{"formula": "a-InGaZnO₄ cooled at a rate of 3 × 10¹² K/s", "case": "Ga atom (bonded to 4 O; 3.92 Å from the defect) at an O vacancy holding one H (charge +1; as H on metal; the missing O was bonded to 2 Ga and 1 Zn; nearest metals Ga at 1.7 Å, Zn at 1.8 Å, Ga at 2.1 Å, Zn at 3.6 Å and In at 3.6 Å)", "xc": "HSE06 on r2SCAN geometries", "remark": "such values missed their lab check; a learned potential made the glass; includes a lasting rearrangement of the glass; the sign means little, as η is near 1", "C_Q(⁷¹Ga) [MHz]": -25.8}
{"formula": "amorphous In-Ga-Zn oxide (In:Ga:Zn = 1:3:2)", "case": "Ga atom (bonded to 4 O; 2.37 Å from the defect) at an O vacancy holding one H (charge -1; as H on metal; the missing O was bonded to 1 In, 1 Ga and 2 Zn; nearest metals Zn at 1.4 Å, Ga at 1.6 Å, Zn at 2.3 Å, In at 2.4 Å and Ga at 3.4 Å)", "xc": "LAK on r2SCAN geometries", "remark": "such values missed their lab check; a learned potential made the glass; it may ionize in a larger cell; metals trap two of the electrons, and in HSE06 such forms are almost never as stable as charge +1", "C_Q(⁷¹Ga) [MHz]": -25.5}
{"formula": "Ga₂O₃ in the amorphous state", "case": "Ga atom (bonded to 5 O at 1.88 to 2.01 Å) (the 3rd highest in coupling of 3 such), defect-free quenched configuration #3", "xc": "HSE06 on r2SCAN geometries", "remark": "such values missed their lab check; a learned potential made the glass", "C_Q(⁷¹Ga) [MHz]": -12.9}
{"formula": "amorphous phase of In-Ga-Zn-O with 1:1:2 cation stoichiometry", "case": "Ga atom (bonded to 5 O; 3.00 Å from the defect) at interstitial H (charge +1; as a hydroxyl; nearest metals Zn at 2.6 Å, In at 2.6 Å, In at 2.8 Å, Zn at 2.8 Å and Ga at 3.0 Å)", "xc": "LAK on r2SCAN geometries", "remark": "such values missed their lab check; a learned potential made the glass", "C_Q(⁷¹Ga) [MHz]": -10.5}